Calculations on CaCdSn4Cu2O8 in I4mm, No. 107 with DFT (LDA) (remark: doubtful: it includes the strain energy of another functional's geometry) yield an alloy formation enthalpy from the P4mm parent compounds CaSn2CuO4 and CdSn2CuO4 of 0.230 meV per atom.